DFT results

tetragonal Ti2CaSr2O7 (space group #107), strained +2.25% in shear between [001] and [110] by PBE (remark: doubtful: the cells may differ in a second way, such as a distortion that only some of them made, so their differences needn't come from the stated change) → average electron effective mass 0.65 mₑ
monoclinic TiGa2O5 (space group #15), -0.8% [010] uniaxial strain by optB88-vdW → average electron effective mass 1.17 mₑ